| Compound | Case | Theory | Bond length I-Hf [Å] | Height above the adsorbate-free surface's top heavy atom [Å] |
|---|---|---|---|---|
| clean m-HfO2(-111) | I atom (bonded to Hf) of intact adsorbed HfI4, θ = 0.76 nm⁻² | r2SCAN+rVV10 | 2.74 | 3.9 |